Simulation summary

r²SCAN ΔSCF on r²SCAN+rVV10 geometries predicts that a surface Mo atom (bonded to 10 Mo, and to C of the adsorbate; level with the adsorbate-free surface's top heavy atom; one of 2 alike) beside intact adsorbed NiCp2 on clean Mo(110) surface (areal coverage of 0.89 per square nanometer) (remark: its lab check passed, but had no case like this; partly dissociated, with a bond stretched by over 18%; at best metastable, as a reacted form is lower) has a binding energy of the Mo 3d5/2 photoemission line (zero at the Fermi level, calibrated using one measured line) of 227.71 eV, a Mo 3d5/2 binding energy shift relative to the substrate peak of -0.18 eV, an initial-state component of the Mo 3d5/2 binding energy shift with respect to the substrate line of -0.10 eV and a final-state (screening) contribution to the Mo 3d5/2 binding energy shift from the substrate line of -0.08 eV.